Simulation summary

cubic PbRuO3 (No. 221), at a pressure of 10 GPa | DFT (PBEsol) | Fermi-level density of states 0.604 states/eV per atom | spin polarisation in the vicinity of the Fermi level -3.08 % | largest single-site spin moment (m_max) 0.506 Bohr magnetons
C15 HfV2 (No. 227) | revPBE | Fermi-level density of states 2.730 states/eV per atom